Simulation summary

Calculations on Cl interstitial in an amorphous In-Zn mixed oxide (In:Zn = 1:2 by moles of metal) (EF at the CBM, referenced to ½Cl2) with r²SCAN (remark: a learned potential made the glass; not checked against measurements) yield a standard deviation of the defect formation energy across sites (q = -1) of 0.25 eV. With LAK on r2SCAN geometries, we obtain for an In atom (bonded to 5 O at 2.10 to 2.24 Å) in amorphous InGaZnO4 with a low mass density of 5.53 g cm⁻³ (quenched, defect-free, sample ID 5) (remark: such values missed their lab check, which had only other elements; a learned potential made the glass) a ¹¹⁵In quadrupole coupling C_Q (eQV_zz/h) of -142 MHz. Calculations on the step in which adsorbed CH3C(O)CHCHCHC and adsorbed O react to give adsorbed CH3C(O)CHCCHC and adsorbed OH on Ru(0001) with rev-vdW-DF2 (remark: this method missed its lab check) yield an activation energy Ea (reference: reactants adsorbed separately) of 1.56 eV. Calculations on Si–Ge oxidation by HO2⁻(aq) in SiGe modeled as the SiH2(OH)-Ge(GeH3)3 cluster (microsolvated by 3 additional H2O, c(etchant) = 1 mol/L, oxidation in multiple steps) with ωB97M-V/SMD//B3LYP-D4 (remark: this method missed its lab check; ωB97M-V's barriers for Ge and SiGe are far above those from measured etch rates) yield a ΔG‡ at 25 °C (maximum rise in G from the reactants or any prior minimum) of 27.2 kJ mol⁻¹, a log10(k_Eyring/s⁻¹) per bond at 25 °C with 1 mol/L etchant of 8.0 and a log_10 of the second-order transition-state theory rate constant per bond in M⁻¹ s⁻¹ (25 °C, dilute limit) of 9.3.